{"formula": "Rb2CaPuO6", "sg": "Fm-3m", "xc": "r²SCAN", "mean Bader basin volume V_Bader of Rb [Å3]": 22.9, "mean Bader basin volume V_Bader of Ca [Å3]": 12.0, "mean Bader basin volume V_Bader of Pu [Å3]": 12.2, "mean Bader basin volume V_Bader of O [Å3]": 15.2}